When Ba₄Sn₃O₁₀ (I4/mmm) is calculated with HSE, the calculated lowest direct band-gap energy E_dir is 3.426 eV.